Simulation summary

1. amorphous InGaZnO4 quenched at 270 K/ps, O atom (bonded to 2 In and 1 Zn; 3.05 Å from the defect) at an O vacancy holding one H (charge -1; as H on metal; the missing O was bonded to 1 In and 2 Ga; nearest metals Ga at 1.7 Å, Ga at 1.8 Å, In at 2.5 Å, Ga at 3.4 Å and Zn at 3.4 Å): LAK on r2SCAN geometries (remark: such values missed their lab check; a learned potential made the glass; metals trap two of the electrons, and in HSE06 such forms are almost never as stable as charge +1; includes a lasting rearrangement of the glass) oxygen-17 quadrupolar coupling C_Q 5.22 MHz